{"formula": "Co4Rh", "sg": "I4/m", "case": "-1% biaxial strain in the (001) plane", "xc": "PBEsol+SOC", "theoretical band gap [eV]": 0.00}
{"formula": "orthorhombic ordered Ga₀.₆₂₅Al₀.₃₇₅Sb", "sg": "Amm2, No. 38", "xc": "DFT (r2SCAN)", "volume [Å³ per atom]": 29.1}
{"formula": "TiHfGe", "sg": "P4/nmm", "xc": "r2SCAN+rVV10", "volume [Å³ per atom]": 18.1}
{"formula": "trigonal ZrVBr₆", "sg": "P3̄1m, No. 162", "xc": "HSE06+D3(BJ)", "remark": "doubtful", "hole mass (harmonic mean over directions) [m_e]": 2.538}